Calculated properties

According to r2SCAN+rVV10, wurtzite GaN with Ca on 25% of the cation sites and Hf on 25% of the cation sites (stress-free, one quasi-random Ga24Ca12Hf12N48 cell) has a mass density ρ of 6.313 g/cm^3, an effective polar phonon frequency normal to the c axis of 484 cm^-1 and an effective polar phonon frequency (∥ c) of 416 cm^-1.
According to r2SCAN+rVV10, (Sc, Ta) co-doped monoclinic Hf₀.₅Zr₀.₅O₂ (P21/c) with 3.12% Sc and 3.12% Ta on the cation sites (stress-free, Hf₁₅Zr₁₅ScTaO₆₄ SQS supercell, one configuration) has a mass density ρ of 7.964 g/cm^3 and an effective polar phonon frequency ω_eff of 348 cm^-1.
According to DFT (PBEsol), randomly located hydrogen interstitial defects (H_i) in IrAl (Pm3̄m) (2.8 defects per 100 lattice sites) has a ρ_calc of 13.5 g/cm^3 and a volume change relative to the perfect crystal with the same number of lattice sites (uncertainty at least 0.5 percentage points) of 1.1 %.
According to rev-vdW-DF2, solid Co(C5Me5)(cod) (molecular crystal, space group P21/c, Z = 4 in the primitive cell) has a ρ_calc of 1.345 g/cm^3 and a lattice constant along the unique axis of 9.123 Å.
At the r2SCAN+rVV10 level, ZrO₂ in the tetragonal P42/nmc structure with Ba replacing 3.12% of the cations, charge-balanced by vacancies on 1.56% of the O sites (in-plane cell vectors of the polar phase's (111) plane scaled by -1% biaxial strain, own orientation of lowest energy, one special quasi-random Zr₃₁BaO₆₃ cell) shows a mass density ρ of 6.076 g/cm^3 and an effective polar phonon frequency ω_eff of 198 cm^-1.
According to r2SCAN+rVV10, polar orthorhombic (Pca21) Hf0.5Zr0.5O2 with Zn on 3.12% of the cation sites and compensating vacancies on 1.56% of the O sites ((001) film at +2% biaxial strain, one quasi-random Zr16Hf15ZnO63 cell) has a mass density ρ of 7.841 g/cm^3 and an effective polar phonon frequency ω_eff of 284 cm^-1.
At the r2SCAN+rVV10 level, polar o-HfO₂ co-doped on the cation sublattice with Al (12.5%) and Nb (12.5%) (stress-free, Hf₂₄Al₄Nb₄O₆₄ SQS supercell, one configuration) shows a mass density ρ of 9.194 g/cm^3 and an effective polar phonon frequency ω_eff of 292 cm^-1.
At the r2SCAN+rVV10 level, polar orthorhombic (Pca21) HfO2 with Nd on 6.25% of the cation sites and compensating vacancies on 1.56% of the O sites ((111) film at -2% biaxial strain, one quasi-random Hf30Nd2O63 cell) shows a mass density ρ of 10.431 g/cm^3 and an effective polar phonon frequency ω_eff of 307 cm^-1.
At the r2SCAN+rVV10 level, Sc-doped m-ZrO₂ (P21/c), 6.25 cat% Sc, with 1.56% compensating O vacancies (in-plane cell vectors of the polar phase's (111) plane scaled by +3% biaxial strain, own orientation of lowest energy, one special quasi-random Zr₃₀Sc₂O₆₃ cell) shows a mass density ρ of 5.783 g/cm^3 and an effective polar phonon frequency ω_eff of 335 cm^-1.
At the DFT (PBEsol) level, randomly distributed Pt vacancies in PtSi (Pnma) (6.0 defects per 100 lattice sites, i.e. 12% of the Pt sublattice) (remark: the perfect host distorts too) shows a ρ_calc of 11.5 g/cm^3 and a volume change relative to the perfect crystal with the same number of lattice sites (uncertainty at least 0.5 percentage points) of -3.6 %.
At the r2SCAN+rVV10 level, ZrO₂:Si (6.25 cat%) in the monoclinic P21/c phase (in-plane cell vectors of the polar phase's (111) plane scaled by 0% biaxial strain, own orientation of lowest energy, one special quasi-random Zr₃₀Si₂O₆₄ cell) (remark: the monoclinic phase is strongly distorted) shows a mass density ρ of 5.567 g/cm^3 and an effective polar phonon frequency ω_eff of 288 cm^-1.
According to r2SCAN+rVV10, Hf₀.₅Zr₀.₅O₂ in the tetragonal P42/nmc structure with Ca replacing 3.12% of the cations, charge-balanced by vacancies on 1.56% of the O sites (in-plane cell vectors of the polar phase's (001) plane scaled by -3% biaxial strain, own orientation of lowest energy, one special quasi-random Zr₁₆Hf₁₅CaO₆₃ cell) has a mass density ρ of 8.257 g/cm^3 and an effective polar phonon frequency ω_eff of 217 cm^-1.
At the DFT (PBEsol) level, Os randomly substituted for Al in Os₂Al₃ (I4/mmm) (6.0 per 100 lattice sites, i.e. 10% of the Al sublattice, ferromagnetic initialization) shows a ρ_calc of 12.3 g/cm^3 and a volume change relative to the perfect crystal with the same number of lattice sites (uncertainty at least 0.5 percentage points) of 0.6 %.
At the DFT (PBEsol) level, randomly distributed Sc vacancies in Al₃Sc (Pm3̄m) (5.8 defects per 100 lattice sites, i.e. 23% of the Sc sublattice) shows a ρ_calc of 2.90 g/cm^3 and a volume change relative to the perfect crystal with the same number of lattice sites (uncertainty at least 0.5 percentage points) of -2.4 %.
At the DFT (PBEsol) level, randomly located hydrogen interstitial defects (H_i) in RhAl (Pm3̄m) (6.1 defects per 100 lattice sites) shows a ρ_calc of 8.05 g/cm^3 and a volume change relative to the perfect crystal with the same number of lattice sites (uncertainty at least 0.5 percentage points) of 2.3 %.
At the r2SCAN+rVV10 level, Hf₀.₅Zr₀.₅O₂ in the tetragonal P42/nmc structure with Cd replacing 9.38% of the cations, charge-balanced by vacancies on 4.69% of the O sites (stress-free, Zr₁₅Hf₁₄Cd₃O₆₁ SQS supercell, one configuration) (remark: the tetragonal cell is distorted, and is tetragonal only on average) shows a mass density ρ of 8.049 g/cm^3.
According to r2SCAN+rVV10, Hf₀.₅Zr₀.₅O₂ in the monoclinic P21/c phase, Ga substituting on 6.25% of cation sites and F on 3.12% of anion sites (stress-free, Hf₁₅Zr₁₅Ga₂O₆₂F₂ SQS supercell, one configuration) has a mass density ρ of 7.817 g/cm^3 and an effective polar phonon frequency ω_eff of 346 cm^-1.
At the r2SCAN+rVV10 level, zinc- and silicon-codoped wurtzite AlN, with 8.33% and 8.33% of cation sites occupied, respectively (film orientation (0001), +1% biaxial strain, Al₄₀Zn₄Si₄N₄₈ simulation cell, one quasi-random structure) shows a mass density ρ of 3.491 g/cm^3, an effective polar phonon frequency normal to the c axis of 640 cm^-1 and an effective polar phonon frequency (∥ c) of 596 cm^-1.
At the r2SCAN+rVV10 level, (Ca, W) co-doped monoclinic Hf₀.₅Zr₀.₅O₂ (P21/c) with 6.25% Ca and 6.25% W on the cation sites (stress-free, Hf₁₄Zr₁₄Ca₂W₂O₆₄ SQS supercell, one configuration) shows a mass density ρ of 7.849 g/cm^3 and an effective polar phonon frequency ω_eff of 336 cm^-1.
According to rev-vdW-DF2, solid Ru(C12H17O)(C5Me5) (C12H17O has SMILES C=C(C)C=C1C=C([O-])CC(C)(C)C1) (molecular crystal, space group P21/c, Z = 4 in the primitive cell) has a ρ_calc of 1.398 g/cm^3 and a lattice constant along the unique axis of 13.392 Å.
At the DFT (PBEsol) level, Si randomly substituted for V in VSi₂ (P6₂22) (3.2 defects per 100 lattice sites, i.e. 10% of the V sublattice) shows a ρ_calc of 4.62 g/cm^3 and a volume change relative to the perfect crystal with the same number of lattice sites (uncertainty at least 0.5 percentage points) of 0.9 %.
According to r2SCAN+rVV10, ZrO₂:Si (12.5 cat%) in the monoclinic P21/c phase (stress-free, Zr₂₈Si₄O₆₄ SQS supercell, one configuration) (remark: the monoclinic phase is strongly distorted; a more distorted form of the stress-free monoclinic phase is lower) has a mass density ρ of 5.571 g/cm^3 and an effective polar phonon frequency ω_eff of 326 cm^-1.
According to r2SCAN+rVV10, m-ZrO₂ (P21/c) with Ge on 6.25% of cation sites, layered dopant ordering in contiguous cation planes normal to the polar-phase c axis (variable-cell relaxation to zero stress, Zr₃₀Ge₂O₆₄ supercell) has a mass density ρ of 5.808 g/cm^3 and an effective polar phonon frequency ω_eff of 347 cm^-1.
According to rev-vdW-DF2, solid Mo(C5H15N2Si)(NtBu)2Br (C5H15N2Si has SMILES CN(C)[N-][Si](C)(C)C) (ordered model of a disordered molecular solid, space group P21/c, 4 formula units in the primitive cell, assumed isostructural with the tungsten analog) has a ρ_calc of 1.404 g/cm^3 and a lattice constant along the unique axis of 10.228 Å.
At the r2SCAN+rVV10 level, HfO₂ in the tetragonal P42/nmc structure with Mg replacing 6.25% of the cations, charge-balanced by vacancies on 3.12% of the O sites (in-plane cell vectors of the polar phase's (001) plane scaled by +2% biaxial strain, own orientation of lowest energy, one special quasi-random Hf₃₀Mg₂O₆₂ cell) (remark: the tetragonal cell is distorted, and is tetragonal only on average) shows a mass density ρ of 9.741 g/cm^3 and an effective polar phonon frequency ω_eff of 208 cm^-1.
At the r2SCAN+rVV10 level, (Al,Ti):HfO₂, tetragonal P42/nmc, 12.5% Al plus 6.25% Ti cation-site substitution with compensating vacancies on 3.12% of O sites (stress-free, Hf₂₆Al₄Ti₂O₆₂ SQS supercell, one configuration) (remark: the tetragonal cell is distorted, and is tetragonal only on average) shows a mass density ρ of 9.338 g/cm^3 and an effective polar phonon frequency ω_eff of 271 cm^-1.
At the r2SCAN+rVV10 level, Al-doped polar orthorhombic Hf₀.₅Zr₀.₅O₂ (Pca2₁) with Al on 6.25% of cation sites and charge-compensating vacancies on 1.56% of O sites (stress-free, Hf₁₅Zr₁₅Al₂O₆₃ SQS supercell, one configuration) shows a mass density ρ of 7.980 g/cm^3 and an effective polar phonon frequency ω_eff of 287 cm^-1.
At the r2SCAN+rVV10 level, the amorphous phase of Y₂Si₂O₇ (remark: a learned potential made the glass) shows a material density of 4.04 g/cm^3.
At the r2SCAN+rVV10 level, wurtzite AlN with Y on 8.33% of the cation sites ((0001) film at +3% biaxial strain, one quasi-random Al44Y4N48 cell) shows a mass density ρ of 3.390 g/cm^3, an effective polar phonon frequency normal to the c axis of 589 cm^-1 and an effective polar phonon frequency (∥ c) of 533 cm^-1.
At the r2SCAN+rVV10 level, wurtzite AlN alloyed with La at 16.7% of the cation sites (film orientation (0001), +2% biaxial strain, Al₄₀La₈N₄₈ simulation cell, one quasi-random structure) shows a mass density ρ of 4.076 g/cm^3, an effective polar phonon frequency normal to the c axis of 498 cm^-1 and an effective polar phonon frequency (∥ c) of 465 cm^-1.
According to r2SCAN+rVV10, polar orthorhombic (Pca21) HfO2 with Al on 12.5% of the cation sites, Ge on 6.25% of the cation sites and compensating vacancies on 3.12% of the O sites (stress-free, one quasi-random Hf26Al4Ge2O62 cell) (remark: the polar phase is strongly distorted) has a mass density ρ of 9.429 g/cm^3 and an effective polar phonon frequency ω_eff of 285 cm^-1.
At the DFT (PBEsol) level, randomly distributed Si vacancies in NiSi₂ (Fm3̄m) (5.8 defects per 100 lattice sites, i.e. 9% of the Si sublattice) shows a ρ_calc of 4.81 g/cm^3 and a volume change relative to the perfect crystal with the same number of lattice sites (uncertainty at least 0.5 percentage points) of -3.0 %.